Calculated properties

When C₄O₂N₁₀ (P2₁/c, #14) is calculated with r2SCAN+rVV10, the bulk modulus B0 is 9 GPa.
When Ti4In2C (Pnnm) is calculated with DFT-r2SCAN, the bulk modulus B0 is 112 GPa.
We ran DFT-r2SCAN on PdBa₃As₂ (Pnma, #62) and found that its bulk modulus B0 is 36 GPa.
When WTa₄ (I4/m, #87) is calculated with DFT-r2SCAN, the bulk modulus B0 is 219 GPa.
When Bi₂Ca₃O (Pbam, #55) is calculated with DFT-r2SCAN, the bulk modulus B0 is 42 GPa.
When Cs2ZrSe3 (Cmcm) is calculated with r2SCAN+rVV10, the bulk modulus B0 is 23 GPa.
When Ca3Mg2Cu2P4 (P-3m1) is calculated with DFT-r2SCAN, the bulk modulus B0 is 71 GPa.
When Pt5Cu6 (P1) is calculated with DFT-r2SCAN, the bulk modulus B0 is 208 GPa.
We ran DFT-r2SCAN on ordered Zr₀.₇₅Ti₀.₂₅GeO₃ (Pm, #6) and found that its bulk modulus B0 is 116 GPa.
When Sc₅TeSe₅ (C2/m, #12) is calculated with DFT-r2SCAN, the bulk modulus B0 is 69 GPa.
When Cu₂SiTe₃ (Imm2, #44) is calculated with r2SCAN+rVV10, the bulk modulus B0 is 62 GPa.
When Pd₂₃TaSb₁₂Te₁₂ (R3, #146) is calculated with DFT-r2SCAN, the bulk modulus B0 is 106 GPa.